Computed values

## trigonal NaInS2 in P-3m1
GGA-PBEsol results
Debye temperature ΘD from the average sound velocity: 311.2 K

## VNbP2 in P-3m1
GGA-PBEsol results
Debye temperature ΘD from the average sound velocity: 599.6 K

## orthorhombic TiNbCSi in Pmm2
GGA-PBEsol results
Debye temperature ΘD from the average sound velocity: 467.9 K

## K2AgCuTe2 in P-6m2
GGA-PBEsol results
Debye temperature ΘD from the average sound velocity: 205.7 K

## monoclinic Ag2Ga2SeTe3 in C2
PET-OMAD-S (machine-learned potential) results
Debye temperature ΘD from the average sound velocity: 181.7 K

## orthorhombic molybdenum diboride (MoB2) in Pmmn
GGA-PBEsol results
Debye temperature ΘD from the average sound velocity: 877.1 K
experiment: MoB2 (phase not stated): Debye temperature 534 K (calorimetric, low-temperature heat capacity)

## orthorhombic CaYAu2Ga4 in Amm2
GGA-PBEsol results
Debye temperature ΘD from the average sound velocity: 306.9 K

## VRuGa in I4mm
GGA-PBEsol results
Debye temperature ΘD from the average sound velocity: 455.9 K

## Mg2PtAg in P4/mmm
r²SCAN results
Debye temperature ΘD from the average sound velocity: 246.5 K

## trigonal Ba2CaTe3 in P-3m1
DFT-LDA results
Debye temperature ΘD from the average sound velocity: 201.2 K

## monoclinic SrN3Br in P2_1/m
GGA-PBEsol results
Debye temperature ΘD from the average sound velocity: 305.4 K

## hexagonal ZrAuGe in P-6m2
HSE results
Debye temperature ΘD from the average sound velocity: 267.5 K